First-principles data

Within PBE, Ga₄AlAs₄Sb (space group Imm2) (uniaxial [001] strain of -1.2%) is found to have a mean atomic volume of 24.8 A^3/atom. HfPtSi₂ (space group Pmc2₁) was studied in LDA (remark: doubtful: it relaxed to a cell whose proportions differ from the given one's by over 8%), where its mean atomic volume equals 15.7 A^3/atom.